Computed values

AgInS2(103)/CuGaSe2(103) heterojunction, coincidence cell 3 by r2SCAN+rVV10 with dielectric-dependent hybrid r2SCAN band edges (remark: not checked against measurements) -> hole barrier from the film into the substrate -0.82 eV, electron barrier from the substrate into the film -0.39 eV
In2O3(100)/ZnAl2S4(100) heterojunction by r2SCAN+rVV10 with HSE06 band edges -> hole barrier from the film into the substrate -1.47 eV, electron barrier from the substrate into the film -2.28 eV